Calculated properties

When a freestanding nanowire (growth direction [110], diameter 0.81 nm) of NiSi2 [Fm-3m, cubic] (15 atoms per repeat, as Ni5Si10) is calculated with r2SCAN meta-GGA (remark: this method missed its lab check on elements' work functions; magnetic here, unlike the bulk, perhaps spuriously), the work function is 4.70 eV. We ran ωB97M-V/SMD//B3LYP-D4 on the aqueous cleavage of the Si-O bond of Si(CH3)(OH)2-OSiH3 (a cluster model of a low-k organosilicate) by HF with acetic acid (3 further explicit waters, etchant at 1 mol/L, its parts already together, associative path) (remark: this method missed its lab check; the change with temperature is unreliable) and found that its ΔG‡(80 °C, largest rise from reactants or any earlier minimum) is 70.5 kJ mol⁻¹ and its log10 of the reaction rate per bond in 1/s from the Eyring equation at 80 °C with the preassociated etchant complex at 1 M is 2.4. When the EI fragmentation MoBr + e⁻ → Br⁺ + Mo + 2e⁻ in the gas phase is calculated with ωB97M-V//ωB97X-D3(BJ) (remark: not checked against measurements; includes a large, rough spin-orbit shift), the reaction threshold energy from thermochemistry at 0 K is 14.92 eV. When an O atom (of a hydroxyl; neighbours Ga at 1.90 Å (which has 5 O), Ga at 2.01 Å (6 O); H at 0.969 Å; 0.97 Å from the defect) at interstitial H (charge +1; as a hydroxyl; nearest metals Ga at 2.3 Å, Ga at 2.6 Å, Ga at 2.7 Å, Ga at 2.8 Å and Ga at 2.9 Å) in amorphous Ga2O3 (1 eV broadening, energy scale calibrated to ZnO's measured peak) is calculated with r²SCAN with a full core hole (remark: not checked against measurements; a learned potential made the glass; includes a lasting rearrangement of the glass), the absolute height of the 1st of 2 peaks in the oxygen K-edge absorption spectrum is 1.56 Mb and the peak absorption cross section at the oxygen K edge (2nd peak out of 2) is 0.77 Mb.